Simulation summary

r2SCAN+rVV10 predicts that cubic yttrium tungsten copper oxide (YW₄Cu₃O₁₂) in Im3̄ has an atomic volume of 10.8 Å³ per atom.
HSE predicts that anti-ThCr2Si2-type BiGd₂O₂ (shear strain of +1.5% between the [001] and [100] directions) has a total magnetic moment per atom of 2.80 μB/atom.
PET-OMat-S (machine-learned potential) predicts that monoclinic lutetium tantalum selenide (LuTaSe₄) in P2/c (shear strain of +5.4% between the [001] and [010] directions) has an elastic strain energy of 4.587 meV/atom and a shear stress τ of 1.119 GPa.
r²SCAN gives trigonal HfGeSi₂O₈ in P3 an atomic volume of 18.6 Å³ per atom.